Simulation summary

According to rev-vdW-DF2, CH3 adsorbed on Si-terminated tetragonal WSi2(112) precovered with 4.8 CH3 per nm² (1.24 nm² cell) has a closest C(ads)–Si(surf) contact of 1.93 Å and a carbon–hydrogen bond length in the adsorbate of 1.10 Å.

According to rev-vdW-DF2, atomic C adsorbed on Ru/Si-terminated CsCl-type RuSi(110) precovered with 12.3 Si per nm² (slab cell with a surface area of 0.97 nm²) has a closest C(ads)–Si(surf) contact of 1.81 Å and a closest C(ads)–Ru(surf) contact of 2.53 Å.

According to rev-vdW-DF2, CH$_{3}$ adsorbed on the Si-terminated (111) face of C54-type TiSi$_{2}$ after preadsorption of 8.8 Br atoms per nm² (slab cell with a surface area of 1.36 nm²) (remark: the surface itself rearranges; the layer rearranges into a lower form than its reference; the search may have missed a lower arrangement of the layer; may include a further rebuilding of the surface; the layer is metastable) has a closest C(ads)–Si(surf) contact of 1.90 Å and a d$_{max}$(C-H) within the adsorbate of 1.10 Å.